First-principles data

Calculations on monoclinic Pt4MoVSi6 (Pm) with r²SCAN yield a density of states within about 0.4 eV of the Fermi level of 0.215 states/eV per atom.